Computed values

Within r²SCAN, the MgRh4Zn3 (11-20) surface [R-3m] (10.6 Å thick film) is found to have a DOS near EF (about ±0.2 eV) of 0.751 states/eV per atom.
Within LDA, a two-dimensional structure of NbOBr2 [P-1] (number of layers: 1) is found to have an electron affinity of 5.04 eV.
Within MS-PBEl, V_Ni^0 (8-fold site) in YNi4Ga6 [P-6m2] (33-atom simulation cell, with respect to the elemental phases) (remark: doubtful: it includes the strain energy of another functional's geometry) is found to have an energy of formation of 1.33 eV.
Within MACE-MPA-0 (machine-learned potential), Sb_Bi in In2PBi [I-42d] (on 1 of 8 sublattice sites) is found to have a ΔE_sub of -0.25 eV.
Within HSE06, Ni2Al [Pnma] is found to have a theoretical band gap of 0.00 eV.
CsI2Br [Pnma] was studied in r²SCAN, where its theoretical Eg (direct) equals 2.269 eV.
the Zr3PtNi2Zn3 (10-10) surface [P-62m] (6.0 Å thick film) was studied in r²SCAN+rVV10, where its DOS near EF (about ±0.2 eV) equals 0.946 states/eV per atom.
A (100) surface slab of FePt8 (roughly 8 Å in thickness, a {110} face of the cubic parent, outermost platinum substituted with copper) was studied in HSE06, where its total magnetic moment per atom equals 0.47 μB/atom.
Pt_Ir (site 2 of 3) in MoIr2Co [Amm2] (on 1 of 16 sublattice sites) was studied in PBEsol+DMFT, where its largest persistent d-electron local moment in the paramagnet equals 0.411 μB and its maximum equal-time d-shell moment equals 1.768 μB.
NaZn2AlSeS3 [Cm] was studied in r²SCAN, where its bulk modulus equals 60 GPa.
MgZr4InC2 [P-6m2] was studied in OFR2, where its DOS near EF (about ±0.4 eV) equals 0.550 states/eV per atom.
Within HSE06, S_O (site 3 of 3) in BaMnO3 [R3m] (on 1 of 18 sublattice sites) is found to have a theoretical widest gap in the density of states around EF of 2.018 eV, a theoretical HOMO-LUMO energy gap ΔEHL of 2.018 eV, a total magnetic moment per cell of 6 μB and a largest local magnetic moment (spin contribution) of 2.824 μB.
Se_S (site 1 of 4) in TiMo2TaS8 [P-6m2] (12.5% Se-doped) was studied in MS1, where its DOS near EF (about ±0.4 eV) equals 0.294 states/eV per atom.
Within PBEsol+D3(BJ), Tl5AgO2S [P4/mmm] is found to have a DOS near EF (about ±0.4 eV) of 0.173 states/eV per atom.
Within r²SCAN+rVV10, Ni3Sn4 [P-1] is found to have a DOS near EF (about ±0.4 eV) of 0.405 states/eV per atom.
Experiment gives Tl2GeSe3 (P-1) a band gap of 1.7 eV (triclinic). Tl2GeSe3 [P-1] was studied in HSE06, where its theoretical widest gap in the density of states around EF equals 1.782 eV and its theoretical HOMO-LUMO energy gap ΔEHL equals 1.782 eV.